[r2SCAN+rVV10] clean (10-10) facet of wurtzite-structure ZnO, top Zn atom (originally bonded to 3 O) carrying 2 Cl and 1 PEt3 (the surface has 2 H on its O atoms), surface area of 1.34 nm² per cell (remark: a state may be metastable): Bader charge of the Zn atom = 1.07 e, total Bader charge of the ligands = -0.98 e, outward displacement of the Zn atom = 2.10 Å, length of the Zn atom's shortest bond to the surface = 1.94 Å, number of the Zn atom's remaining bonds to the surface = 1